Computed values

Calculations on SiH4* on Mo(110) with detailed balance with unit sticking on RPBE//rev-vdW-DF2 (remark: the same calculation in rev-vdW-DF2 missed its lab check on binding energies; some starts fell apart, so it may be short-lived) yield a log10 k_des (s⁻¹) at 200 °C of -3.6, a log10 k_des (s⁻¹) at 300 °C of -0.2 and a log10 k_des (s⁻¹) at 400 °C of 2.1. With detailed balance with unit sticking on rev-vdW-DF2, we obtain for C2H6* on Rh(111) (remark: this method missed its lab check on binding energies) a log10 k_des (s⁻¹) at 200 °C of 11.2, a log10 k_des (s⁻¹) at 300 °C of 11.6 and a log10 k_des (s⁻¹) at 400 °C of 11.9.